PBE0 predicts that chlorine replacing sulfur in orthorhombic K2CuVS4 in Fddd (1-in-16 replacement) has a theoretical widest gap near the Fermi level of 2.877 eV, a theoretical gap between filled and empty levels of 2.877 eV, a net spin moment of the cell of 1 μB and a largest spin moment on one atom of 0.953 μB.